Calculated properties

## triclinic ZnNi₃Si₂ [P1, #1]
DFT (r2SCAN) results
E_f: -0.4 eV per atom

## orthorhombic LaTe₃ [Cmcm, #63]
rev-vdW-DF2 results
E_f: -1.1 eV per atom

## tetragonal ordered Mg₀.₂₅Cd₀.₂₅Zn₀.₅Te [I4̄2m, #121]
r2SCAN+rVV10 results
E_f: -0.6 eV per atom

## orthorhombic Ir₃Y₂Si₅ [Ibam, #72]
DFT-LDA results
E_f: -1.1 eV per atom

## τ-Co₂₀Ti₃B₆
DFT (r2SCAN) results
E_f: -0.3 eV per atom

## orthorhombic Pb₂Pd₃Te [Cmcm, #63]
DFT (r2SCAN) results
E_f: -0.3 eV per atom

## monoclinic Sn₈MgPb₇Te₁₆ [Cm, #8]
HSEsol results
E_f: -0.4 eV per atom

## tetragonal Th₅C₄F [I4/m, #87], treated as non-magnetic
DFT (r2SCAN) results
E_f: -0.9 eV per atom

## hexagonal SrNaAs [P6̄2m, #189]
DFT (r2SCAN) results
E_f: -1.1 eV per atom

## monoclinic InCdLiSe₃ [P2₁, #4]
r2SCAN+rVV10 results
E_f: -0.9 eV per atom

## cubic Ta₃TiC₄ [Pm3̄m, #221]
DFT (r2SCAN) results
E_f: -0.8 eV per atom

## tetragonal Ni₃CoFe [P4/mmm, #123]
DFT (r2SCAN) results
E_f: -0.1 eV per atom

## tetragonal Ga₃Fe₂Mn [P4/mmm, #123]
DFT (r2SCAN) results
E_f: -0.1 eV per atom

## bcc Ti, treated as non-magnetic
DFT (r2SCAN) results
E_f: 0.2 eV per atom

## hexagonal Cd₃Au₂K [P6/mmm, #191]
DFT (r2SCAN) results
E_f: -0.3 eV per atom

## Sr11Bi10 [Immm]
r2SCAN+rVV10 results
E_f: -1.1 eV per atom

## monoclinic HfSc₅C₄ [C2/m, #12]
DFT (r2SCAN) results
E_f: -0.7 eV per atom

## tetragonal SnHgCuAgSe₄ [I4̄, #82]
r2SCANh results
E_f: -0.4 eV per atom

## Zr4Nb3N8 [P-1], no spin
DFT (r2SCAN) results
E_f: -1.6 eV per atom

## HgCd3O4 [Pm-3m]
DFT (r2SCAN) results
E_f: -1.0 eV per atom

## monoclinic Sn₂GeF₈ [C2/m, #12]
r2SCAN+rVV10 results
E_f: -2.6 eV per atom

## rhombohedral AlCuP₂S₆ [R3, #146]
DFT (r2SCAN) results
E_f: -0.5 eV per atom

## monoclinic ordered In₀.₅GaAl₀.₅O₃ [Cm, #8]
hybrid DFT (HSE06) results
E_f: -2.1 eV per atom

## monoclinic Sr₂SiTe₂Se₂ [P2₁/m, #11]
DFT (r2SCAN) results
E_f: -1.4 eV per atom